| compound | symmetry | case | functional | result |
|---|---|---|---|---|
| Cu5Zn2Ga | I4/mmm | +3.6% uniaxial strain along [110] | MACE-MPA-0 (machine-learned potential) | energy difference ΔE with respect to the unstrained lattice 2.823 meV/atom; stress along the uniaxial loading direction (positive for tension) 1.658 GPa |
| Ti2Co3NiSiGe3 | P1 | -2% uniaxial strain along [100] | MACE-MPA-0 (machine-learned potential) | energy difference ΔE with respect to the unstrained lattice 4.550 meV/atom; stress along the uniaxial loading direction (positive for tension) -5.382 GPa |
| SbSe2 | C2/m | +3% biaxial strain in the (001) plane, other dimensions held | r2SCAN+D3(BJ) | energy difference ΔE with respect to the unstrained lattice 8.984 meV/atom; average in-plane normal stress (+ tensile, − compressive) 1.621 GPa |
| γ-molybdenum monocarbide | No. 187 | +2% [1-100] uniaxial strain | MACE-MPA-0 (machine-learned potential) | energy difference ΔE with respect to the unstrained lattice 5.110 meV/atom; stress along the uniaxial loading direction (positive for tension) 7.972 GPa |